Calculated properties

According to r²SCAN + harmonic transition-state theory, oxygen vacancy near the a-HfO₂/a-SiO₂ interface (model 2) (1.2 Å into the amorphous SiO2 from interface 1, total charge 0, reaction: Si-Si + HF → Si-F + H-Si) (remark: one path at one site in one model; an end point may not be fully relaxed; may include a change elsewhere in the stack; the reactants have a lower arrangement; only H's modes are counted; no tunnelling; not checked against measurements) has a forward-rate isotope ratio, H over D, at T = 125 °C of 3.7 and a forward-rate isotope ratio, H over D, at T = 400 °C of 2.4.

At the HSE06 on r²SCAN+rVV10 geometries level, vacancy-compensated Sc-doped Pca2₁ HfO₂, Sc on 6.25% of cation sites and vacancies on 1.56% of O sites (ε = +1% (biaxial), (111) film, Hf₃₀Sc₂O₆₃ SQS supercell, uniform P reversal along the tetragonal-mediated path) (remark: the tetragonal structure is distorted) shows a theoretical bandgap energy (at the transition state) of 5.7 eV.

At the DFT-HSE06 level, interstitial H near the interface of Al2O3 on In0.5Ga0.5As(110) (0.3 Å into the amorphous Al2O3 from interface 2, the lower (110) face of In0.5Ga0.5As against Al2O3, bonded to 1 As at charge +1, bonded to 1 Al + 1 Ga at charge -1, Fermi level at the VBM of In0.5Ga0.5As, against H2 molecules) (remark: one site in one model; not checked against measurements) shows a ΔEf, charge state +1 of -0.45 eV.

At the rev-vdW-DF2 level, the reaction CH3CH2I* → C2H5* + I* on Mo(110) precovered with 10.7 F per nm² (1.12 nm² cell) (remark: this method missed its lab check on clean surfaces' barriers; the layer has a lower arrangement that the search missed; the layer rearranges into a higher form than its reference, and a lower one may exist; any barrier to entering the layer is left out; further bonds break past the saddle) shows a TS energy vs. gas-phase reactant of -0.78 eV.

At the r²SCAN+rVV10 level, the reaction Al-O + HCl → Al-Cl + H-O of one molecule with one Al-O bond in amorphous Al2SiO5 (at one 1.92 Å bond picked for a low transition state, with the attacked Al bonded to 5 O, and the leaving O to 3 Al at angles of 124° and 127° to the bond) (remark: a learned potential made the glass) shows a zero-point correction ΔE_ZPE for the intact molecule adjacent to the bond before reaction (vs. isolated molecule and pristine glass) of 0.06 eV, a transition-state ΔZPE with respect to the free molecule and the bare glass of 0.03 eV and a ZPE correction to the reaction energy (from the gas-phase molecule and pristine glass) of 0.16 eV.

At the RPBE//rev-vdW-DF2 level, the reaction RuF* → Ru* + F* on Ru/Si-terminated CsCl-type RuSi(110) precovered with 4.1 F per nm² (0.97 nm² cell) (remark: the surface itself rearranges) shows an activation energy (Ea) relative to the adsorbed reactant state of 1.03 eV, a transition-state energy relative to the separately adsorbed products of 0.75 eV and a transition-state destabilisation relative to the clean surface, both energies referenced to the gas (positive = less stable) of 0.17 eV.

According to RPBE//r²SCAN+rVV10, the reaction GaCl3(CH3CN)* + 3 H* (on O) → Ga vacancy holding 3 H + GaCl3(CH3CN)(g) at a top Ga atom (originally bonded to 3 O) on clean (010)-oriented β-Ga₂O₃ slab (surface area of 1.37 nm² per cell) (remark: not checked against measurements; a state may be metastable; the surface is metastable, as it has a lower form) has an energy to desorb the etch product of 1.06 eV.

According to DFT-r2SCAN, an In atom (bonded to 6 O; 3.72 Å from the defect) at an O vacancy (charge +2; the missing O was bonded to 2 In and 1 Ga; nearest metals Ga at 1.9 Å, In at 2.5 Å, In at 2.8 Å, In at 3.2 Å and In at 3.6 Å) in In-Ga-O in the amorphous phase (In:Ga at. ratio 2:1) (remark: such values missed their lab check, which had only other elements; a learned potential made the glass; includes a lasting rearrangement of the glass) has a quadrupole coupling constant C_Q of ¹¹⁵In of -154 MHz and an asymmetry ηQ of the quadrupole coupling tensor of 0.40.

At the CCSD(T)//ωB97X-D3(BJ) level, the gas-phase dissociative ionization e⁻ + SrCp2 → SrCp + Cp⁺ + 2 e⁻ (remark: not checked against measurements) shows a 0 K thermochemical limit for the reaction of 12.26 eV.

According to TASK on r²SCAN geometries, MgZnO2 (Pmc21) with Si on 3.12% of the Zn sites (6.6×10²⁰ cm⁻³) (ordered alloy, periodic array of neutral dopants, at the undoped r2SCAN lattice, no spin-orbit coupling) (remark: the same calculation in HSE06 missed its lab check) has a Fermi energy measured from the top of the valence band of 4.652 eV, an absorption-edge blueshift of 0.882 eV, an electron conductivity effective mass of 0.513 mₑ and a ħω_p of 1.89 eV.

At the optB88-vdW on rev-vdW-DF2 geometries level, an ordered monolayer of the alkyne C20H38 (Ge-H* + R-C≡CH → Ge-CH=CHR*, R = octadecyl) on H-terminated Ge(111) (one H per surface Ge atom) (remark: this kind of calculation missed its lab check) shows a more stable of the coverages 3.61 and 4.81 by energy per molecule of 4.81 molecules/nm².

According to ωB97M-V//ωB97X-D3(BJ), the gas-phase dissociative ionization e⁻ + Nb(iPr)Cl4 → Nb(iPr)Cl3 + Cl⁺ + 2 e⁻ (remark: not checked against measurements) has a 0 K thermochemical limit for the reaction of 16.01 eV.

At the DFT-HSE06 level, a tungsten dopant on a tin site in tetragonal zinc orthostannate (P4₁22) shows a zero-phonon line for hole capture in charge state +1 of 2.67 eV, a Franck–Condon shift for hole capture at charge +1 of 1.01 eV, a mean phonon energy ħω for hole capture at q = +1 of 73 meV, a lower bound on the electron–phonon coupling strength (Huang–Rhys S) for hole capture at defect charge +1 of 13.9, a classical nonradiative hole-trapping barrier (defect charge +1 before capture) of 0.68 eV and a peak emission energy Eem for hole capture at charge +1 (if radiative) of 1.66 eV.

According to DFT-PBEsol, the band of the umbrella of CH3 bonded to Si (3 modes per cell) at the reacting site before the step O-SiMe3* + ZnEt2 → O-ZnEt* + SiMe3Et (earlier: SiMe3(NMe2) binds at O-H and loses NMe2 as HNMe2) on hydroxylated α-Al2O3(0001), with 15.3 bridging OH per nm² (1.4 nm² cell) (remark: such values missed their lab check in r2SCAN+rVV10) has a harmonic vibrational frequency (intensity-weighted average) of 1187 cm⁻¹.

At the r²SCAN+rVV10 level, Ta_6 on single-layer MoTe₂ (energetically preferred flat adsorption geometry) (remark: the program warned about an electronic state; the flat form isn't level) shows a shortest Ta-Ta distance in the cluster of 2.48 angstrom, a shortest distance to a surface Te atom of 2.70 angstrom, a total Bader charge of the cluster of 1.69 e, a sum of the Hirshfeld spin moments of the cluster atoms of 1.6 Bohr magnetons and an energy to detach the cluster from the support with its shape held frozen (positive if bound) of 6.66 eV.

According to DFT (LDA), GaN (wurtzite), Zn content 12.5% and Ge content 12.5% of cation sites (no applied stress, one SQS realization with cell contents Ga₃₆Zn₆Ge₆N₄₈) (remark: not checked against measurements) has a unit-cell edge length a of 3.155 angstrom and a cell length c of 5.147 angstrom.